DFT results

r²SCAN+rVV10 run on Rb₂AgAuBr₆ (space group C2/m, no. 12) finished: m*_DOS,e = 1.32 m0, electron effective mass in the lightest direction = 0.19 m0, energy of the next band above the CBM at the same k-point, relative to the CBM = 3.62 eV, hole DOS mass = 1.45 m0, minimum eigenvalue of the hole effective-mass tensor = 0.41 m0, largest principal effective mass of holes = 0.63 m0
DFT-r2SCAN run on silver selenite (space group P31m, no. 157) finished: m*_DOS,e = 1.40 m0, electron effective mass in the lightest direction = 0.46 m0, maximum directional electron effective mass = 4.30 m0, energy of the next band above the CBM at the same k-point, relative to the CBM = 3.18 eV, hole density-of-states effective mass (r2SCAN) = 6.95 m0, minimum eigenvalue of the hole effective-mass tensor = 0.89 m0
DFT-r2SCAN run on PbO (space group R3m) finished: m*_DOS,e = 0.626 m0, electron effective mass in the lightest direction = 0.236 m0, maximum directional electron effective mass = 0.36 m0, energy of the next band above the CBM at the same k-point, relative to the CBM = 4.75 eV, hole DOS mass = 1.54 m0, minimum eigenvalue of the hole effective-mass tensor = 0.453 m0
r²SCAN+rVV10 run on RhPS (space group P213) finished: m*_DOS,e = 9.04 m0, electron effective mass in the lightest direction = 1.54 m0, maximum directional electron effective mass = 1.54 m0, energy of the next band above the CBM at the same k-point, relative to the CBM = 0.52 eV, hole DOS mass = 2.49 m0, minimum eigenvalue of the hole effective-mass tensor = 0.45 m0
DFT-r2SCAN run on Li2PbSiO4 (space group I-42m) finished: m*_DOS,e = 2.57 m0, electron effective mass in the lightest direction = 0.73 m0, maximum directional electron effective mass = 0.99 m0, energy of the next band above the CBM at the same k-point, relative to the CBM = 1.51 eV, hole DOS mass = 3.26 m0, minimum eigenvalue of the hole effective-mass tensor = 0.83 m0
r²SCAN+rVV10 run on In₃I₂Cl (space group Cmcm, no. 63) finished: m*_DOS,e = 0.36 m0, electron effective mass in the lightest direction = 0.27 m0, maximum directional electron effective mass = 0.38 m0, energy of the next band above the CBM at the same k-point, relative to the CBM = 0.49 eV, hole DOS mass = 0.60 m0, minimum eigenvalue of the hole effective-mass tensor = 0.15 m0
r²SCAN+rVV10 run on Rb₂HfBr₆ (space group P6₃mc, no. 186) finished: m*_DOS,e = 3.49 m0, electron effective mass in the lightest direction = 2.31 m0, maximum directional electron effective mass = 5.96 m0, energy of the next band above the CBM at the same k-point, relative to the CBM = 0.11 eV, hole DOS mass = 3.25 m0, minimum eigenvalue of the hole effective-mass tensor = 1.95 m0
DFT-r2SCAN run on BaAg₂S₂ (space group P3̄m1, no. 164) finished: m*_DOS,e = 0.22 m0, electron effective mass in the lightest direction = 0.22 m0, maximum directional electron effective mass = 0.25 m0, energy of the next band above the CBM at the same k-point, relative to the CBM = 1.76 eV, hole DOS mass = 1.60 m0, minimum eigenvalue of the hole effective-mass tensor = 0.74 m0
DFT-r2SCAN run on cubic lutetium pyrogermanate finished: m*_DOS,e = 0.33 m0, electron effective mass in the lightest direction = 0.34 m0, maximum directional electron effective mass = 0.34 m0, energy of the next band above the CBM at the same k-point, relative to the CBM = 1.63 eV, hole DOS mass = 9.32 m0, minimum eigenvalue of the hole effective-mass tensor = 2.24 m0
r²SCAN+rVV10 run on RuBi₄I₂ (space group I4/m, no. 87) finished: m*_DOS,e = 2.28 m0, electron effective mass in the lightest direction = 0.65 m0, maximum directional electron effective mass = 0.77 m0, energy of the next band above the CBM at the same k-point, relative to the CBM = 0.09 eV, hole DOS mass = 7.51 m0, minimum eigenvalue of the hole effective-mass tensor = 1.17 m0
DFT-r2SCAN run on TlPb₂Ta₃O₁₀ (space group Pmm2, no. 25) finished: m*_DOS,e = 1.69 m0, electron effective mass in the lightest direction = 0.40 m0, energy of the next band above the CBM at the same k-point, relative to the CBM = 0.00 eV, hole DOS mass = 0.85 m0, minimum eigenvalue of the hole effective-mass tensor = 0.59 m0, largest principal effective mass of holes = 1.89 m0
DFT-r2SCAN run on CaAc2O3Te (space group C2/m) finished: m*_DOS,e = 0.99 m0, electron effective mass in the lightest direction = 0.54 m0, maximum directional electron effective mass = 1.39 m0, energy of the next band above the CBM at the same k-point, relative to the CBM = 0.32 eV, hole DOS mass = 2.07 m0, minimum eigenvalue of the hole effective-mass tensor = 0.21 m0
r²SCAN+rVV10 run on Rb₃Au₃Sb₂ (space group R3̄m, no. 166) finished: m*_DOS,e = 0.40 m0, electron effective mass in the lightest direction = 0.23 m0, maximum directional electron effective mass = 1.38 m0, energy of the next band above the CBM at the same k-point, relative to the CBM = 0.75 eV, hole DOS mass = 2.76 m0, minimum eigenvalue of the hole effective-mass tensor = 0.34 m0
r²SCAN+rVV10 run on SrHfN₂ (space group P6₃/mmc, no. 194) finished: m*_DOS,e = 0.78 m0, electron effective mass in the lightest direction = 0.25 m0, maximum directional electron effective mass = 0.37 m0, energy of the next band above the CBM at the same k-point, relative to the CBM = 1.90 eV, hole DOS mass = 1.42 m0, minimum eigenvalue of the hole effective-mass tensor = 0.32 m0
DFT-r2SCAN run on rock-salt barium telluride (space group Fm3̄m, no. 225) finished: m*_DOS,e = 0.981 m0, electron effective mass in the lightest direction = 0.392 m0, maximum directional electron effective mass = 0.392 m0, energy of the next band above the CBM at the same k-point, relative to the CBM = 2.99 eV, hole DOS mass = 1.643 m0, minimum eigenvalue of the hole effective-mass tensor = 0.661 m0
DFT-r2SCAN run on CaPb₂GeS₄ (space group R3̄m, no. 166) finished: m*_DOS,e = 0.30 m0, electron effective mass in the lightest direction = 0.24 m0, maximum directional electron effective mass = 0.67 m0, energy of the next band above the CBM at the same k-point, relative to the CBM = 1.11 eV, hole DOS mass = 0.25 m0, minimum eigenvalue of the hole effective-mass tensor = 0.21 m0